Calculated properties

TiSe(001) surface (Pnma), top layer Se, then Ti | r²SCAN | outer atoms move out from slab middle (Se): 0.13 Å
Fe₂TmO₄(101̄7) surface (R3̄m), top layer O, then a half layer of Fe and O | r²SCAN | outer atoms move out from slab middle (O): -0.43 Å
BiNbTi₂(110) surface (P4/mmm), top layer BiNbTi2, then BiNbTi2 | r²SCAN | outer atoms move out from slab middle (Ti): -0.18 Å | outer atoms move out from slab middle (Nb): -0.18 Å | outer atoms move out from slab middle (Bi): 0.46 Å
AlZn₂La(110) surface (Cmcm), top layer 2 Zn, then Al | r²SCAN | outer atoms move out from slab middle (Zn): -0.20 Å